DFT results

GGA-PBEsol run on InGaS3(11-20) in R3c, 6.4 Å thick film finished: EA = 5.07 eV
GGA-PBEsol run on ordered Cd0.5Zn0.5Te, (11-20)-oriented film, ~9 Å thick ({110} of the parent cubic lattice), outermost Te replaced by Se finished: EA = 3.95 eV
RPBE run on chalcopyrite CuGaSe2 in I-42d, (110) surface, 4.0 Å film finished: EA = 3.46 eV [experiment: CuGaSe2 (I-42d): electron affinity = 4 eV]
PBE0@PBE run on rhombohedral molybdenum disulphide, two-dimensional crystal, 3-layer slab (remark: doubtful) finished: EA = 3.69 eV [experiment: MoS2 (P63/mmc): electron affinity = 4 eV]
GGA-PBEsol run on alpha-germanium telluride(11-20) in R3m, 6.3 Å thick film finished: EA = 4.43 eV [experiment: GeTe (R3m): electron affinity = 4.2 eV (2e+20 carriers per cm³, from Al-Al2O3-GeTe junction, tunnelling)]
r2SCAN+D3(BJ) run on ordered Si0.5Ge0.5O2(100) in P21, 4.4 Å thick film finished: EA = 3.76 eV
r2SCAN meta-GGA run on α-cristobalite-like carbon dioxide(001), 9.9 Å thick film finished: EA = 3.18 eV
r2SCAN+D3(BJ) run on Sb2SSeTe in Pm, two-dimensional crystal, 1L (remark: doubtful) finished: EA = 4.31 eV
DFT-LDA run on CdZnSSe(11-20) in P3m1, 8.2 Å thick film finished: EA = 4.31 eV
HSE06@PBE run on rutile germania(100), 8.8 Å thick film finished: EA = 5.73 eV
GGA-PBEsol run on Si2N2O in Cmc21, (010) surface, 5.5 Å film finished: EA = 3.79 eV
PBE+D3 run on chalcopyrite copper aluminum disulfide(110), 3.8 Å thick film finished: EA = 3.31 eV
GGA-PBE run on hafnon (hafnium silicate), (110) surface, 11.7 Å thick film finished: EA = 3.37 eV
GGA-PBE run on zinc-blende hafnium carbide(110) in F-43m, 7.1 Å thick film finished: EA = 3.03 eV
HSE06@PBE run on GaNbO4 in C2/m, (001) surface, 6.3 Å film finished: EA = 2.51 eV
r2SCAN meta-GGA run on α-bismuth telluride, two-dimensional crystal, 2-layer slab finished: EA = 4.38 eV [experiment: Bi2Te3 (R-3m): electron affinity = 5.2 eV]